Calculated properties

Crystal  System  Method  Remark  log10 of net reaction events per site per second at 150 °C, disregarding competing reactions  log10 of net reaction events per site per second at 250 °C, disregarding competing reactions  log10 of net reaction events per site per second at 350 °C, disregarding competing reactions
amorphous HfO2 with 6.7 OH per nm²  reaction O-H* + ZnEt2 → O-ZnEt* + C2H6 (ZnEt2 = diethylzinc) at a full inhibitor layer of (dimethylamino)trimethylsilane (bound by SiMe3(NMe2) + H* → SiC3H9* + C2H7N; 2.5 per nm²), less one molecule per cell,, 1.19 nm² cell, gas at 10 Pa  transition-state theory on ωB97M-V//r2SCAN+rVV10  not checked against measurements; one patch of a glass that a learned potential made; with estimated vibrations  4.4  4.2  3.8